{"formula": "α-cristobalite SiO2(101) surface with a single-silanol density of 4.9 nm⁻²", "case": "reaction Al-O-H* + Hf(NMe2)4 → Al-O-Hf(NMe2)3* + HNMe2 (next cycle's ligand exchange; following O-H* + AlMe3 → O-AlMe2* + CH4 and then O-AlMe2* + H2O → O-AlMe(OH)* + CH4 and then O-AlMe(OH)* + H2O → O-Al(OH)2* + CH4; the grafted Al is bonded to one O and one OH of the surface), 1.63 nm² simulation cell", "xc": "r²SCAN+rVV10", "remark": "other bonds change too", "TS distance between the H and N atoms that become bonded [Å]": 1.44, "TS distance between the Hf and O atoms that become bonded [Å]": 2.34, "d(O–H) at the TS (bond cleaved) [Å]": 1.12, "d(Hf–N) at the TS (bond cleaved) [Å]": 2.18, "lower limit of the transition-state imaginary frequency [cm⁻¹]": 550}